Calculated properties

At the r2SCAN with HSE06 band edges level, Mg on Ga's site in GaAl3N4 (Pm) (remark: further charges may be stable) shows a charge-state transition level (0/1−) referenced to the VBM of 0.99 eV and a charge-state transition level (0/1−) under the CBM of 3.94 eV.
At the r2SCAN with HSE06 band edges level, a Ga-on-Cu antisite defect in GaBeCuSe$_{3}$ (Cm) (in the growth that favours it most) (remark: further charges may be stable) shows a midgap formation energy of 1.94 eV.
According to HSE06, Ca on Zr's site next to Ga on Zr's site in monoclinic ZrO2 (P21/c) (remark: the host may rearrange around Ca_Zr–Ga_Zr(+1); a lower state of Ca_Zr–Ga_Zr(+1) may be missing) has a total magnetic moment in charge state +1 of 2 μ_B.
According to HSE06, a (100) slab of silver vanadium phosphorus oxide (C2/m) (O termination above O, from the bulk band edges) has an IP of 8.19 eV.
At the r2SCAN+U level, a random solid solution of Mn$_{0.5}$V$_{0.5}$O$_{2}$ (Pnma) shows an E$_{mix}$ of -14.3 meV per atom, a symmetric Margules parameter W of -0.172 eV per shared site, a net spin magnetic moment per atom of 0.67 Bohr magnetons per atom, a crystallographic density D$_{x}$ of 4.51 g/cm^3 and an excess volume relative to Vegard's law of 1.1 %.
According to HSE06, a (100) slab of titanite-type AlCaSiO$_{4}$F (O termination above O and CaAlSiF, from the bulk band edges) has a CBM depth below vacuum of 0.90 eV.
At the r2SCAN with HSE06 band edges level, Y vacancy in Y3Ga5O12 (Ia-3d) (in the growth that favours it most) (remark: further charges may be stable) shows a midgap formation energy of 3.78 eV.
According to r2SCAN with HSE06 band edges, a Nb-for-Hf substitution in HfLiRbS$_{3}$ (Cmcm) (in the growth that favours it most) has an E$_{form}$ at the VBM (q = +1) of -0.18 eV, an E$_{form}$ at the VBM (q = 0) of 1.25 eV, an E$_{form}$ at the VBM (q = -1) of 3.10 eV, an E$_{form}$ at the VBM (q = -2) of 5.57 eV and an E$_{form}$ at the VBM (q = -3) of 9.03 eV.